Computed values

| Formula | Symmetry | Method | Result |
|---|---|---|---|
| LuAgS2 | R-3m | r²SCAN | ΔEf -1.48 eV per atom |
| CsTa6C3Se6 | P-31m | r²SCAN | average volume per atom 21.8 Å3/atom |